Within DFT-r2SCAN, the (100) face of Au3Ag5 (I-4m2, tetragonal) (6.1 Å film) is found to have a D(E) averaged from about 0.2 eV below to about 0.2 eV above EF of 0.329 states/eV per atom.

Within DFT-r2SCAN, the (110) face of ZnAl3 (P4/mmm, tetragonal) (8.0 Å film) is found to have a D(E) averaged from about 0.2 eV below to about 0.2 eV above EF of 0.410 states/eV per atom.

Within DFT-r2SCAN, the (100) face of Pd5Ag7 (C2/m, monoclinic) (6.4 Å film) (remark: doubtful) is found to have a D(E) averaged from about 0.2 eV below to about 0.2 eV above EF of 0.442 states/eV per atom.

The (11-20) face of Hf2AlN (R-3m, rhombohedral) (9.5 Å film) was studied in DFT-HSE06, where its D(E) averaged from about 0.2 eV below to about 0.2 eV above EF equals 0.307 states/eV per atom.

Within DFT-r2SCAN, the (010) surface of Ca2PtAu (P21/m) (8.8 Å film) (remark: doubtful) is found to have a D(E) averaged from about 0.2 eV below to about 0.2 eV above EF of 0.408 states/eV per atom.

Within DFT-PBEsol, Pt2CuIn (I4/mmm, tetragonal) is found to have a D(E) averaged from about 0.2 eV below to about 0.2 eV above EF of 0.281 states/eV per atom, a Fermi-surface average of vF of 9.510 10⁵ m/s, a Hill shear modulus of 62.47 GPa, an isotropic Young's modulus in the Voigt–Reuss–Hill (VRH) scheme of 169.6 GPa, an elastic tensor component C11 of 254.4 GPa and an elastic tensor component C12 of 167.4 GPa.

The (110) surface of Nb3MoRu (Cmcm) (8.7 Å film) was studied in DFT-HSE06, where its D(E) averaged from about 0.2 eV below to about 0.2 eV above EF equals 0.492 states/eV per atom.

Within r2SCAN+SOC, the (010) face of TaRhP (Pnma, orthorhombic) (3.7 Å film) is found to have a D(E) averaged from about 0.2 eV below to about 0.2 eV above EF of 0.514 states/eV per atom.

Within DFT-r2SCAN, the (0001) surface of Zr3N2 (R-3c) (5.2 Å film) is found to have a D(E) averaged from about 0.2 eV below to about 0.2 eV above EF of 0.980 states/eV per atom.

The (010) surface of La5IrGa2 (Pbam) (6.0 Å film) was studied in HSE12s, where its D(E) averaged from about 0.2 eV below to about 0.2 eV above EF equals 0.781 states/eV per atom.

Within DFT-HSE06, a slab cut parallel to the (10-10) plane of TaCrAlC (about 8 Å thick (on the ordered crystal's own axes), with Si for the outermost Al) is found to have a D(E) averaged from about 0.2 eV below to about 0.2 eV above EF of 0.233 states/eV per atom, a DOS spin polarization near EF of -17.22 % and a highest spin magnetic moment among all atomic sites of 2.838 μB.

Within DFT-HSE06, the (001) face of SrNiO3 (Pnma, orthorhombic) (8.0 Å film) is found to have a D(E) averaged from about 0.2 eV below to about 0.2 eV above EF of 0.095 states/eV per atom, a DOS spin polarization near EF of 100 % and a highest spin magnetic moment among all atomic sites of 0.910 μB.

Within DFT-r2SCAN, the (110) face of Sr2AgGa (P4/mmm, tetragonal) (10.8 Å film) (remark: doubtful) is found to have a D(E) averaged from about 0.2 eV below to about 0.2 eV above EF of 0.658 states/eV per atom.

Within DFT-HSE06, Ti2Ta5 (I4/mmm, tetragonal) is found to have a D(E) averaged from about 0.2 eV below to about 0.2 eV above EF of 1.238 states/eV per atom.

The (110) face of Ba2LaAu (P4mm, tetragonal) (13.8 Å film) was studied in WC, where its D(E) averaged from about 0.2 eV below to about 0.2 eV above EF equals 1.298 states/eV per atom.

The (001) face of TiPd4 (I4/m, tetragonal) (3.8 Å film) was studied in DFT-PBEsol, where its D(E) averaged from about 0.2 eV below to about 0.2 eV above EF equals 0.893 states/eV per atom.